Pd_Cu at the (211) twin boundary in θ-CuAl2, substituting for Cu 2.8 Å from the boundary plane, one solute atom per 0.74 nm²
functional: r2SCAN
remark: not checked against measurements
segregation energy from a substitutional site in bulk CuAl2 (negative if bound): -0.08 eV

Sn on the Cu sublattice at the coincidence-matched interface of Al-terminated θ-CuAl2(001) and bilayer graphene, one solute atom per 1.08 nm², matched at 3:20 surface cells, rotated by 15°, graphene strained by 3.5% and -0.4%
functional: RPBE+D4
remark: not checked against measurements; an idealized interface, with no sites tried inside the graphene; its dispersion energy is unsure; its electronic state is unsure
segregation energy from a substitutional site in bulk CuAl2 (negative if bound) (most stable site): -1.26 eV

Mn_Al at the coincidence-site-lattice interface between Al-terminated θ-CuAl2(001) and Ta-terminated WC-type TaN(0001), substituting for Al 3.6 Å from the interface plane, one solute atom per 1.08 nm², matched at 3:15 surface cells, rotated by 15°, TaN strained by 0.1% and -3.7%
functional: r2SCAN
remark: not checked against measurements; an idealized interface, with no sites tried inside the TaN
segregation energy from a substitutional site in bulk CuAl2 (negative if bound): -0.16 eV